Computed values

Task: estimate the LAK on r2SCAN geometries result for an O atom (bonded to 1 In, 1 Ga and 1 Zn; 3.75 Å from the defect) at an O vacancy (charge +2; the missing O was bonded to 2 In, 1 Ga and 1 Zn; nearest metals In at 2.3 Å, Zn at 2.4 Å, In at 2.4 Å, Ga at 2.7 Å and Zn at 3.2 Å) in amorphous InGaZnO4 (cooled at 3 K/ps) (remark: such values missed their lab check; a learned potential made the glass; the sign means little, as η is near 1).
Answer: ¹⁷O QCC (C_Q) 2.72 MHz

Q: What does HSE06 on r2SCAN geometries give for an O atom (bonded to 1 In and 3 Zn; 1.99 Å from the defect) at interstitial H (charge -1; as a hydroxyl; nearest metals In at 2.6 Å, Zn at 2.6 Å, In at 2.6 Å, In at 2.6 Å and Zn at 2.7 Å) in a-In–Ga–Zn–O with cation ratio In:Ga:Zn = 2:1:1 (remark: such values missed their lab check; a learned potential made the glass; it may ionize in a larger cell; metals trap two of the electrons, and in HSE06 such forms are almost never as stable as charge +1)?
A: The ¹⁷O QCC (C_Q) is -2.34 MHz.